Simulation summary

a mean-field microkinetic model on RPBE//rev-vdW-DF2 (worse than guessing on published processes) gives the Co(acac)2/purge/SiH2Cl2/purge thermal ALD cycle for CoSi on CoSi(100) (Co/Si termination) (doses: 10 Pa for 2 s then 100 Pa for 10 s, with 5 s purges, acac: acetylacetonate) (remark: this model missed its lab check; growth from the precursor alone may be false; the model has no sink for the precursor's carbon, so any that stays limits growth; some by-products' volatility is assumed; no growth of CoSi; that may be false, as this functional puts deposition too far uphill) a net growth per cycle (GPC) of Co at 100 °C of 0.00 atoms/nm², a net growth per cycle (GPC) of Si at 100 °C of 0.00 atoms/nm², a net growth per cycle (GPC) of Co at 200 °C of 0.00 atoms/nm², a net growth per cycle (GPC) of Si at 200 °C of 0.00 atoms/nm², a net growth per cycle (GPC) of Co at 300 °C of 0.00 atoms/nm² and a net growth per cycle (GPC) of Si at 300 °C of 0.00 atoms/nm².
a mean-field microkinetic model on RPBE//rev-vdW-DF2 (worse than guessing on published processes) gives the Co(tmeda)Cl2/purge/SiH2I2/purge thermal ALD process for CoSi2 on CoSi2(111) (Si termination) (doses: 10 Pa for 2 s then 100 Pa for 10 s, with 5 s purges, tmeda: tetramethylethylenediamine) (remark: this model missed its lab check; growth from the precursor alone may be false; the precursor already loosens a ligand as it lands; the model has no sink for the precursor's carbon, so any that stays limits growth; some by-products' volatility is assumed; saturation is unsure, as dense layers rebuild the surface; no growth of CoSi2; that may be false, as this functional puts deposition too far uphill) a net growth per cycle (GPC) of Co at 400 °C of 0.00 atoms/nm² and a net growth per cycle (GPC) of Si at 400 °C of 0.00 atoms/nm².